r2SCAN+rVV10 run on Cs2RuI6 [I4/mmm, no. 139] finished: largest atomic moment = 1.47 μB, magnetisation = 0.00 T